1. Co<sub>6</sub>PdPt<sub>5</sub> in Immm: PET-OMat-S (machine-learned potential) mean atomic volume 13.4 Å3/atom
2. yttrium(III) sulfide in P2<sub>1</sub>/m: MACE-MPA-0 (machine-learned potential) mean atomic volume 25.0 Å3/atom